Relaxed structures from a DFT study of a recoiling O atom in InGaZnO4; layered, Ga/Zn-ordered structure, axes b < a < c, bonded to 2 Ga and 2 Zn, 182-atom cell at 0 K, away from that neighbour, 62° from pointing at a bonded neighbour, 102° from the c axis, on a line that passes 1.0 Å from the O atom 4.2 Å ahead

They can include metastable forms, forms that only their symmetry keeps from distorting, and reference structures, such as a clean host or a free molecule. Many lattices were held, and may come from another functional. Learned potentials proposed many of the starting structures, and made any amorphous part.

A supercell after a recoil (26 Ga, 26 In, 104 O and 26 Zn atoms), relaxed in r2SCAN:
182
Lattice="-9.5233 -3.3002 -8.601 7.7656 -6.6004 -8.5974 3.7603 -9.9006 8.5998" pbc="T T T"
Zn -0.856 -9.918 -15.973
O -3.809 -8.251 -14.062
O -0.874 -9.925 -13.981
In -2.804 -9.923 -13.076
In 0.103 -8.254 -13.011
In 0.081 -11.552 -12.911
O -1.864 -8.258 -11.952
O 1.06 -13.203 -11.911
O 1.028 -9.873 -11.895
O -4.611 -6.548 -11.916
O -1.849 -11.535 -11.807
O 3.901 -8.245 -11.784
Ga -1.839 -8.261 -10.119
Zn 1 -16.506 -9.933
Zn 1.029 -13.213 -9.921
Ga -1.795 -11.568 -9.86
Zn 0.989 -9.883 -9.883
Zn 1.005 -6.644 -9.908
Zn -4.549 -6.428 -9.947
Ga 3.888 -11.55 -9.836
Ga 3.876 -8.241 -9.838
Ga -7.615 -4.977 -9.844
O 2.968 -6.596 -9.67
O 2.987 -13.204 -9.637
O 0.032 -11.564 -9.552
O -2.616 -9.864 -9.561
O 2.969 -9.897 -9.647
O -2.62 -6.665 -9.553
O -0.011 -14.852 -9.539
O -0.103 -8.25 -9.5
O 5.729 -8.241 -9.526
O -5.748 -4.977 -9.54
O -5.049 -8.27 -9.413
O 3.911 -14.844 -7.68
O -1.824 -11.516 -7.661
O 3.898 -11.536 -7.68
O 3.893 -8.237 -7.683
O -7.578 -4.975 -7.706
O -1.842 -4.984 -7.7
O 0.9 -16.5 -7.564
O 0.927 -13.192 -7.588
O 0.888 -9.873 -7.586
O 6.693 -9.92 -7.586
O 0.899 -6.649 -7.561
O 6.675 -6.606 -7.569
O -4.725 -9.925 -7.474
O -4.75 -6.57 -7.499
Ga -0.006 -14.837 -7.404
Ga 5.757 -11.556 -7.385
Ga 5.76 -8.27 -7.415
Ga -5.728 -4.957 -7.36
Ga 0.02 -4.967 -7.397
Zn 2.889 -16.503 -7.346
Zn -2.841 -13.157 -7.288
Zn 2.898 -13.197 -7.287
Ga 0.022 -11.543 -7.348
Zn 2.865 -9.88 -7.308
Zn -2.697 -9.735 -7.317
Ga -5.632 -8.254 -7.349
Ga -0.166 -8.26 -7.349
Zn -2.723 -6.752 -7.319
Zn 2.872 -6.602 -7.251
O -0.001 -14.81 -5.461
O 5.756 -8.293 -5.476
O -0.048 -4.951 -5.479
O 2.881 -16.481 -5.362
O 5.767 -14.858 -5.431
O 0.025 -11.552 -5.409
O 5.761 -11.554 -5.438
O -5.764 -8.252 -5.432
O -0.015 -8.276 -5.395
O -5.763 -4.934 -5.421
O -2.904 -13.201 -5.298
O 2.857 -13.204 -5.299
O -2.863 -9.886 -5.318
O 2.851 -9.901 -5.31
O 8.635 -9.916 -5.347
O -2.886 -6.636 -5.335
O 2.872 -6.569 -5.26
O -2.929 -3.3 -5.323
In 0.952 -16.483 -4.456
In 0.914 -6.615 -4.36
In 0.912 -3.291 -4.369
In 6.719 -16.495 -4.298
In -1.922 -14.85 -4.307
In 3.843 -14.854 -4.298
In 0.966 -13.204 -4.276
In 6.722 -13.197 -4.33
In -1.913 -11.552 -4.301
In 3.841 -11.55 -4.306
In 9.602 -11.55 -4.299
In -4.796 -9.907 -4.338
In 0.964 -9.905 -4.27
In 6.725 -9.905 -4.329
In 3.838 -8.257 -4.314
In -4.801 -6.599 -4.334
In -1.941 -4.953 -4.328
In -4.816 -3.297 -4.284
In -1.932 -8.263 -4.249
In 3.811 -4.951 -4.135
O 4.797 -16.529 -3.307
O -0.942 -13.206 -3.287
O 4.825 -13.202 -3.303
O -6.708 -9.903 -3.315
O -0.938 -9.918 -3.264
O 4.826 -9.904 -3.299
O 4.917 -6.662 -3.333
O -0.98 -6.599 -3.301
O -0.989 -3.283 -3.324
O 1.914 -14.886 -3.172
O 7.675 -14.838 -3.193
O 1.922 -11.553 -3.158
O -3.851 -11.544 -3.179
O 7.671 -11.545 -3.194
O -3.881 -8.26 -3.183
O 1.921 -8.239 -3.165
O -3.866 -4.957 -3.187
O 1.617 -4.953 -3.242
O 3.415 -4.961 -1.81
Zn 4.984 -6.798 -1.379
Zn -0.978 -13.203 -1.302
Zn 4.799 -13.195 -1.314
Ga 7.656 -11.543 -1.251
Zn -0.976 -9.907 -1.28
Zn 4.784 -9.917 -1.311
Zn -1.055 -6.63 -1.33
Ga 1.645 -4.964 -1.29
Zn -1.061 -3.291 -1.344
Ga 1.966 -14.845 -1.228
Ga 7.653 -14.847 -1.241
Ga -3.857 -11.552 -1.243
Ga 1.916 -11.553 -1.213
Ga -3.883 -8.257 -1.242
Ga 1.929 -8.244 -1.234
O 6.757 -13.187 -1.051
O -4.774 -13.211 -1.036
O 1.009 -13.217 -1.041
O -4.795 -9.91 -1.024
O 1.01 -9.896 -1.016
O 6.767 -9.878 -1.042
O 0.898 -6.657 -0.995
O 0.892 -3.272 -1.011
O 3.811 -14.853 -0.93
O 9.513 -14.856 -0.933
O -2.004 -11.559 -0.935
O 3.774 -11.555 -0.923
O -2.034 -8.274 -0.94
O 3.794 -8.233 -0.924
O -2.026 -4.958 -0.939
O 2.063 -4.961 0.752
O 7.637 -14.859 0.886
O -3.839 -11.553 0.916
O 1.924 -11.563 0.924
O 7.658 -11.539 0.921
O 1.967 -8.243 0.922
O -1.066 -13.205 0.999
O 4.699 -13.199 1.045
O -1.064 -9.895 1.005
O 4.709 -9.895 1.017
O -1.083 -6.603 1.029
Ga 9.493 -14.856 1.201
Ga -1.979 -11.551 1.203
Ga 3.786 -11.54 1.219
Ga -2.002 -8.254 1.223
Zn 0.911 -13.23 1.301
Zn 6.668 -13.196 1.335
Zn 0.92 -9.888 1.284
Ga 3.822 -8.233 1.252
Zn 0.923 -6.595 1.264
Zn 0.929 -3.339 1.263
O -1.972 -11.548 3.144
O 3.761 -11.528 3.159
O 3.772 -8.266 3.189
O 0.868 -6.582 3.249
O 6.637 -13.23 3.337
O 0.851 -9.889 3.273
In 1.818 -11.544 4.27
In 4.72 -9.905 4.32
In 1.835 -8.246 4.278
O 2.802 -9.903 5.297
O 5.665 -11.569 5.424
Zn 2.764 -9.91 7.272
